DFT results

When La3Zn4Sn2 (space group C2/m, monoclinic) is calculated with PET-OMat-S (machine-learned potential), the Hill shear modulus is 30.18 GPa, the isotropic Young's modulus in the Voigt–Reuss–Hill (VRH) scheme is 76.30 GPa, the Poisson's ratio (Voigt–Reuss–Hill average) is 0.264, the aggregate compressional wave velocity V_P is 3.772 km s⁻¹, the v_t (polycrystal) is 2.136 km s⁻¹ and the Debye temperature from elastic wave velocities is 240.1 K.
When Mg4TaAg5 (space group P4/mmm, tetragonal) is calculated with PET-OMat-S (machine-learned potential), the Hill shear modulus is 26.86 GPa, the isotropic Young's modulus in the Voigt–Reuss–Hill (VRH) scheme is 71.96 GPa, the elastic modulus C11 is 106.3 GPa, the elastic modulus C12 is 49.53 GPa, the elastic modulus C13 is 70.83 GPa and the elastic modulus C33 is 79.09 GPa.